Calculated properties

RhCo$_{3}$Al$_{4}$ (space group P4/mmm, #123), neutral antisite Al on the Rh sublattice, 32-atom cell, μ$_{i}$ = μ$_{i}$(pure element)
functional: PBEsol
remark: doubtful
formation energy E$_{f}$: 2.6 eV

ZrRh$_{3}$Zn$_{2}$ (space group P-3m1, #164), neutral antisite Rh on the Zn sublattice (site 3 of 3), 36-atom cell, μ$_{i}$ = μ$_{i}$(pure element)
functional: LDA
remark: doubtful: it includes the strain energy of another functional's geometry
formation energy E$_{f}$: 1.7 eV

Y$_{2}$Ru$_{3}$RhSi$_{4}$ (space group P-4m2, #115), neutral interstitial Si, 30-atom cell, μ$_{i}$ = μ$_{i}$(pure element)
functional: optPBE-vdW
remark: doubtful: it includes the strain energy of another functional's geometry
formation energy E$_{f}$: 3.0 eV

Mg2NiIn8 (space group P4/mmm), neutral Mg vacancy, 33-atom cell, from the pure elements
functional: r2SCAN+rVV10
remark: doubtful: it includes the strain energy of another functional's geometry
formation energy E$_{f}$: 0.3 eV

ZrRu2Sn (space group P4/mmm), neutral Ru vacancy, 32-atom cell, from the pure elements
functional: WC
remark: doubtful: it includes the strain energy of another functional's geometry
formation energy E$_{f}$: 1.4 eV

NaBeP (space group P6$_{3}$/mmc, #194), neutral antisite Na on the Be sublattice, 54-atom cell, μ$_{i}$ = μ$_{i}$(pure element)
functional: PET-OMat-S (machine-learned potential)
formation energy E$_{f}$: 2.4 eV

Pd$_{2}$Ag$_{5}$ (space group C2/m, #12), neutral vacancy on the Ag sublattice (site 3 of 3), 28-atom cell, Ag-rich growth conditions
functional: r2SCAN+SOC
remark: doubtful: it includes the strain energy of another functional's geometry
formation energy E$_{f}$: 1.1 eV

Ba3Ti2PbO9 (space group Amm2), neutral Ba vacancy (site 1 of 2), 30-atom cell, from the pure elements
functional: r2SCAN
remark: doubtful
formation energy E$_{f}$: 9.7 eV

Pt$_{3}$CuAl$_{2}$ (space group P4/mmm, #123), neutral antisite Cu on the Al sublattice, 24-atom cell, μ$_{i}$ = μ$_{i}$(pure element)
functional: PBEsol
formation energy E$_{f}$: 1.0 eV

Cd$_{2}$Sn$_{2}$PSb$_{3}$ (space group C2, #5), neutral vacancy on the Sn sublattice, 32-atom cell, μ$_{i}$ = μ$_{i}$(pure element)
functional: HSE06
remark: doubtful: it includes the strain energy of another functional's geometry
formation energy E$_{f}$: 1.1 eV

BaSrZnAs$_{2}$ (space group Cmc2$_{1}$, #36), neutral vacancy on the As sublattice (6-fold site), 30-atom cell, μ$_{i}$ = μ$_{i}$(pure element)
functional: vdW-DF-C09
remark: doubtful: it includes the strain energy of another functional's geometry
formation energy E$_{f}$: 3.3 eV

Ca$_{2}$Y$_{3}$S$_{6}$ (space group C2/m, #12), neutral antisite Ca on the Y sublattice (site 1 of 2), 33-atom cell, μ$_{i}$ = μ$_{i}$(pure element)
functional: r2SCAN
formation energy E$_{f}$: -0.1 eV